Calculated properties

| crystal | symmetry | system | method | result |
|---|---|---|---|---|
| TiMo3S8 | P-6m2 | Nb substituting for Mo (site 2 of 2), 8.33% Nb | r²SCAN+rVV10 | lattice parameter along the a axis 3.224 Å; c 24.48 Å; average bond length at the dopant site (6 nearest neighbors) 2.442 Å; volumetric strain based on volume per atom 0.289 % |
| C4NbTaW2 | P3m1 | Sb atom occupying a Nb lattice site (SbNb), 1 in 4 | PBEsol | lattice parameter along the a axis 3.094 Å; c 10.59 Å; average bond length at the dopant site (6 nearest neighbors) 2.308 Å; volumetric strain based on volume per atom 1.541 % |
| CN2NbZr2 | Imm2 | - | r²SCAN | lattice parameter along the a axis 3.231 Å; lattice parameter b 4.560 Å; c 9.697 Å; ρ 7.331 g/cm^3; mean nearest-neighbour distance 2.247 Å; closest atom–atom distance 2.202 Å |
| GeO4Si | C222_1 | - | PBEsol | lattice parameter along the a axis 7.075 Å; lattice parameter b 7.080 Å; c 7.013 Å |